Calculated properties

formula	space group	system	theory	remark	E_surf [J/m^2]	experiment
hexagonal CSi(10-10) surface	P63/mmc	4.9-Å-thick slab	PBE+rVV10L	doubtful: it includes the strain energy of another functional's geometry	2.94	CSi (phase not stated): mean surface energy 2.8 J/m² (ceramic)
orthorhombic As4Ga5Sb(100) surface	Imm2	4.1-Å-thick slab	GGA-PBEsol	-	0.54	-